Simulation summary

Boltzmann equation in r2SCAN, with Po's mass set to 127.6 run on zinc-blende beryllium polonide, temperature: 300, mass of: Po, mass: 127.6 finished: average lattice thermal conductivity at 300 K (BTE, r2SCAN) with the atomic mass of one element changed = 95.17 W/mK, lattice thermal conductivity along the most conductive direction at 300 K (BTE, r2SCAN, atomic mass of one element changed) = 95.17 W/mK, minimum over directions of the lattice thermal conductivity κl at 300 K from r2SCAN Boltzmann transport with mass substitution on one element = 95.17 W/mK, lattice thermal conductivity anisotropy κ_max/κ_min at 300 K with one element's mass changed (BTE, r2SCAN) = 1.00, direction-averaged κL at 300 K without isotope scattering (r2SCAN phonon BTE, modified atomic mass for one element) = 95.17 W/mK, mean relative phonon linewidth at 300 K (BTE, r2SCAN, one element's mass changed) = 0.31 %
Boltzmann equation in r2SCAN, with Al's mass set to 69.7 run on Al2MoO6 [P42/mnm], temperature: 300, mass of: Al, mass: 69.7 finished: average lattice thermal conductivity at 300 K (BTE, r2SCAN) with the atomic mass of one element changed = 10.77 W/mK, lattice thermal conductivity along the most conductive direction at 300 K (BTE, r2SCAN, atomic mass of one element changed) = 10.96 W/mK, minimum over directions of the lattice thermal conductivity κl at 300 K from r2SCAN Boltzmann transport with mass substitution on one element = 10.37 W/mK, lattice thermal conductivity anisotropy κ_max/κ_min at 300 K with one element's mass changed (BTE, r2SCAN) = 1.06, direction-averaged κL at 300 K without isotope scattering (r2SCAN phonon BTE, modified atomic mass for one element) = 10.85 W/mK, mean relative phonon linewidth at 300 K (BTE, r2SCAN, one element's mass changed) = 2.39 %